compound  symmetry  functional  remark  result
NiAu2AgSn4  P2/m  DFT (r2SCAN)  -  density of states within about 0.2 eV of the Fermi level 0.337 states/eV per atom
RuPtMn₂  F4̄3m, #216  DFT-PBEsol  not the ground state; doubtful  density of states within about 0.2 eV of the Fermi level 1.421 states/eV per atom; mean Fermi velocity 2.398 10⁵ m/s; spin polarisation near the Fermi level 12.44 %; largest spin moment on one atom 2.698 μB